First-principles data

excess helium atom in a-TaN, in one cell, at the highest saddle of the easiest endless path, with nearby atoms Ta 1.91, N 2.08, Ta 2.27 Å away by r²SCAN (remark: a learned potential made the glass) => He net atomic charge (Bader partitioning) -0.12 e, estimated partial volume per He atom 3.8 Å3, largest shift in a host atom's position (one tantalum atom) 1.11 angstrom